Simulation summary

rev-vdW-DF2 gives the surface reaction TiI4(a) → TiI3(a) + I(a) on the Si termination of TiSi(210) (unit cell axes b < c < a) (remark: this method missed its lab check) an activation barrier from the adsorbed reactant of 0.02 eV and an energy of the transition state relative to the gas-phase reactant of -3.10 eV.
r2SCAN+rVV10 predicts that a C atom (bonded to 3 H and B; C-B 1.64 Å) of intact adsorbed BMe3 on (2×2)-O/Ru(0001) (0.25 ML, hcp hollow) (surface concentration Γ = 0.99 nm⁻²) has a shortest bond length C-H of 1.10 Å, a longest bond length C-H of 1.13 Å and a height above the adsorbate-free surface's top heavy atom of 1.6 Å.
DFT-r2SCAN predicts that an O atom (neighbours Ga at 1.91 Å (which has 4 O), Ga at 1.91 Å (3 O), Zn at 2.06 Å (4 O), In at 2.39 Å (6 O); 3.64 Å from the defect) at an O vacancy holding one H (charge 0; as H on metal; the missing O was bonded to 1 In, 1 Ga and 2 Zn; nearest metals Ga at 1.8 Å, Zn at 2.1 Å, In at 2.4 Å, Zn at 2.6 Å and Ga at 2.6 Å) in amorphous InGaZnO4 generated with a cooling rate of 270 K/ps (remark: a learned potential made the glass; this form is never the stable one in HSE06) has a net s spin on the atom (in its PAW sphere) of 0.003 electrons and a net p spin on the atom (in its PAW sphere) of 0.048 electrons.
transition-state theory on HSE06-D3(BJ)//r2SCAN+rVV10 predicts that the reaction O-H* + Ge2H6 → O-GeH2(GeH3)* + H2 on dehydrated amorphous SiO2 with 1.4 free OH groups per nm² and strained, exposed Si atoms (cell footprint 1.45 nm², gas pressure set to 10 Pa) (remark: r2SCAN+rVV10 missed its lab check on sticking probabilities; one patch of a glass that a learned potential made; the slab has a lower form; with estimated vibrations) has a log10 of the rate constant of the reaction from the adsorbed state in s⁻¹ (250 °C) of -8.2.
transition-state theory on rev-vdW-DF2//r2SCAN+rVV10 (no better than guessing on published processes) gives the initial uptake of bis(acetylacetonato)dicarbonylruthenium with no inhibitor on clean Ru(0001) compared with amorphous SiO2 with an OH density of 4.1 nm⁻² (precursor pressure of 10 Pa) (remark: this method missed its lab check on sticking probabilities; first steps on ideal surfaces, not a film's selectivity; one patch of a glass that a learned potential made; the slab has a lower form; this approach missed its lab check on selectivity; uptake on Ru(0001) may be too high; uptake on SiO2 is rough) a log10 of the uptake rate on Ru(0001) over that on SiO2 (250 °C) of 11.5 and a log10 of the uptake rate on Ru(0001) over that on SiO2 (350 °C) of 10.0.
scalar-relativistic ωB97M-V gives a single gas-phase pair of neutral Cr and Ba atoms (pair energy minus the sum of the isolated-atom energies, lowest state found) (remark: not checked against measurements) an interaction energy (1.3 Å apart) of 44.91 eV, an interaction energy (1.4 Å apart) of 29.43 eV, an interaction energy (1.5 Å apart) of 19.34 eV, an interaction energy (1.6 Å apart) of 12.74 eV, an interaction energy (1.8 Å apart) of 5.756 eV and an interaction energy (2 Å apart) of 2.825 eV.
r2SCAN+rVV10 gives SiH4 adsorbed on hydroxylated monoclinic HfO2(-111), with 2.3 terminal OH, 2.3 bridging OH and 2.3 H2O per nm² (molecularly adsorbed at 0.76 per nm²) a net Bader charge on the adsorbate of 0.02 e and a vacuum level shift on adsorption of -0.09 eV.
optB88-vdW//rev-vdW-DF2 predicts that the reaction Mo((CH3)3CN)2Cl2* + Si(CH3)3* → Mo((CH3)3CN)2Cl* + SiCl(CH3)3* on Mo(110) (remark: the same calculation in rev-vdW-DF2 missed its lab check) has an activation barrier from the separately adsorbed reactants of 1.81 eV.
transition-state theory on HSE06-D3(BJ)//r2SCAN+rVV10 predicts that MoCl5 adsorbed on a full inhibitor layer of bis(dimethylamino)dimethylsilane (bound by SiMe2(NMe2)2 + H* → SiC4H12N* + C2H7N; 3.1 per nm²), less one molecule per cell, on a-Ta2O5 with a surface OH coverage of 4.7 per nm² (cell footprint 1.27 nm², gas pressure set to 10 Pa) (remark: not checked against measurements; one patch of a glass that a learned potential made; the adsorbed precursor is ionized, so this holds only at about one per cell; the slab has a lower form; with estimated vibrations) has a log10 of the equilibrium fractional coverage by the intact molecule, ignoring reactions (400 °C) of -6.4.
ωB97M-V//ωB97X-D3(BJ) gives gaseous Ir(EtCp)2 (name: bis(ethylcyclopentadienyl)iridium) a C 2p share of the orbital emptied by vertical ionization of 50 %, a Ir 5d share of the orbital emptied by vertical ionization of 44 %, a Ir 6s share of the orbital emptied by vertical ionization of 5 % and a root-mean-square radius of the orbital emptied by vertical ionization of 2.2 Å.